Formula	Symmetry	Theory	Formation energy [eV/atom]	measured
CdSiPBi	I2₁2₁2₁	LDA	0.10	-
NaF₂H	P6₃/mmc	RPA@r²SCAN	-2.35	NaF2H (R-3m): formation enthalpy -216.6 kcal/mol, or -2.348 eV/atom (298 K)
In₇As₅Sb₂	I-4m2	PET-OMat-S (machine-learned potential)	-0.19	-
YGa₂AlN₄	I-4	PBEsol	-0.93	-
Sc₂Sb	P4/nmm	optB86b-vdW	-0.82	-
Cs₂SrMnBr₆	Fm-3m	HSE06	-1.93	-
In₃Ga₂Bi₅	R3m	r2SCAN	-0.04	-
Sr₃HgF₈	Pm-3m	LDA	-3.53	-